| Formula | System | Functional | Remark | in-plane optical dielectric constant (perpendicular to c) | ε_∞ parallel to c |
|---|---|---|---|---|---|
| wurtzite ZnO with Na on 8.33% of the cation sites and compensating vacancies on 4.17% of the O sites | stress-free, one quasi-random Zn44Na4O46 cell | r²SCAN+rVV10 | this method missed its lab check | 4.32 | 4.39 |
| wurtzite Zn0.67Mg0.33O with S on 8.33% of the anion sites | stress-free, one quasi-random Zn32Mg16O44S4 cell | r²SCAN+rVV10 | this method missed its lab check | 3.84 | 3.95 |
| sodium- and scandium-codoped wurtzite ZnO, with 8.33% and 8.33% of cation sites occupied, respectively | zero stress, one Zn40Na4Sc4O48 special quasirandom structure (SQS) | DFT-r2SCAN | the same calculation in r2SCAN+rVV10 missed its lab check | 4.06 | 4.11 |